Simulation summary

Compound & Symmetry & Case & Theory & Formation energy [eV] \\
\hline
In3AlNP3 & Cm & neutral P vacancy (site 6 of 6), 48-atom cell, from the pure elements & PET-MAD-S 1.6 (machine-learned potential) & 1.89 \\